{"compound": "substrate-free HfO₂ film 6 cation layers thick, cut parallel to the (001) plane of the monoclinic P21/c crystal", "system": "2×1 cell, bare, doped with 2 Al for Hf and 1 O vacancy per 53 Å² cell, dopants in the outermost cation layer", "method": "PBEsol on r2SCAN+rVV10 geometries", "remark": "the same calculation in r2SCAN+rVV10 missed its lab check", "segregation energy from the film's middle (negative if favorable) [eV per Al]": -1.161}